First-principles data

PET-MAD-S 1.6 (machine-learned potential) predicts that ilmenite-type zinc metatitanate (R-3, No. 148) (+0.8% uniaxial deformation along [11-20]) has an energy relative to the unstrained cell of 0.439 meV/atom and a uniaxial stress, positive in tension of 1.694 GPa.

GLLB-SC predicts that YInGa2Al2P6 (Cm) (-0.8% biaxial strain in the (010) plane) has a calculated smallest direct gap of 2.254 eV.

MACE-MPA-0 (machine-learned potential) predicts that Co4SnP (P-6m2, No. 187) has a volume of 12 Å³/atom.

LDA (VWN) gives yttrium nitride (YN) (P-6m2, No. 187) (remark: doubtful: it includes the strain energy of another functional's geometry) an energy relative to the rocksalt structure of 472.7 meV/atom.